First-principles data

compound  symmetry  system  theory  remark  result
tetragonal CaIn2Ir4Sn4  No. 121  -  r2SCAN+SOC  -  mean density of states in a window of roughly ±0.4 eV centred on EF 0.240 states/eV per atom
Hf3Pb  Pm-3m  -  DFT (PBEsol)  -  mean density of states in a window of roughly ±0.4 eV centred on EF 1.051 states/eV per atom; G_VRH 43.62 GPa; modulus of elasticity (Hill average) 116.0 GPa; single-crystal elastic constant C11 136.7 GPa; single-crystal elastic constant C12 101.7 GPa; single-crystal elastic constant C44 79.02 GPa
Zr2Fe3Ni  P63/mmc  neutral Zr vacancy, 36-atom cell  hybrid DFT (HSE06)  doubtful: the run may have ended in a false, metastable or unconverged electronic or spin state  mean density of states in a window of roughly ±0.4 eV centred on EF 0.565 states/eV per atom; spin polarisation of the electronic states near the Fermi level 4.14 %; net spin magnetic moment per cell 1.892 μB; max. atomic spin moment ms 3.024 μB
cubic IrCo2Ga  No. 216  manganese substitutional on cobalt (Mn_Co) (next to 4 Co and 4 Ir), 25% Mn doping  hybrid DFT (HSE06)  -  mean density of states in a window of roughly ±0.4 eV centred on EF 0.271 states/eV per atom; spin polarisation of the electronic states near the Fermi level -11.62 %; net spin magnetic moment per cell 8.874 μB; max. atomic spin moment ms 3.781 μB